Calculated properties

When tmm ligand loss from adsorbed Ru(tmm)(CO)3, giving Ru(CO)3* + tmm* on Ru(10-15) precovered with 11.8 H per nm² (1.69 nm² cell, tmm: trimethylenemethane) is calculated with optB88-vdW//rev-vdW-DF2 (remark: the same calculation in rev-vdW-DF2 missed its lab check on clean surfaces' barriers; the clean surface's value is doubtful), the energy of the transition state less that on the clean surface, both relative to the gas is 1.95 eV.